Calculated properties

Formula  Space group  Method  Remark  Net magnetic moment [μB per atom]
Ni6AlSi  Fm-3m  r²SCAN  -  0.15
TcMn2B  Pnma  r²SCAN  -  0.00
Mn4Ir2Ga2C  P4/mmm  r²SCAN  -  0.00
Ba2PF  Pca21  r²SCAN  -  0.00
Sr2TeO5  I4/mcm  r²SCAN  -  0.00
CrTcO4  I4_1md  r²SCAN  -  0.00
Bi4As2S3  P-3m1  HSE06+D3  -  0.00
Rb3Li(BF4)4  Pm  r²SCAN  -  0.00
Li3Te2  C2/m  r²SCAN  -  0.00
VSn  P6/mmm  r²SCAN  -  0.21
GeSi3  P-6m2  r²SCAN  -  0.00
InVO3  C2  r2SCAN+U  the magnetic order is undecided  0.40